Computed values

Q: What does r²SCAN+U give for Y2NiSiO6 (No. 4)?
A: The largest atomic magnetic moment is 1.66 μ_B, the saturation magnetization is 0.00 T and the energetic preference for ferromagnetism over the lowest-lying alternative ordering is -9 meV per magnetic atom.

Task: estimate the r2SCAN result for K4TlAgS4 (No. 23).
Answer: net magnetization 0.00 μB/atom

Task: estimate the r2SCAN result for the (001) surface of BaLaV2O6 (P4/mmm).
Answer: surface formation energy 1.17 J/m2

Q: What does r²SCAN+rVV10 give for Mg3WP4 (No. 29)?
A: The computed minimum direct band gap is 0.78 eV.